Simulation summary

Within PBEsol, F₄La₂SrTe₂ (space group I4/mmm, #139) is found to have a volume of 20 Å³ per atom.